Simulation summary

With DFT (LDA), we obtain for (Mg, Ti)-codoped w-AlN with Mg on 16.7% and Ti on 16.7% of cation sites ((0001) layer biaxially strained by +1%, one quasi-random Al32Mg8Ti8N48 structure, one polar domain) (remark: the same calculation in r2SCAN+rVV10 missed its lab check) a d33,f (clamped film, out-of-plane) of 12.10 pm/V.
Calculations on a complex of substitutional Ge on the Si site and substitutional O on the N site in β-Si3N4 (space group #176) (charge -1, Cs symmetry, atom: the defect's O, with 2 Si as neighbours) with PBEsol at r²SCAN's lattice yield an ω_E (stiffest axis, all other atoms clamped) of 876 cm⁻¹.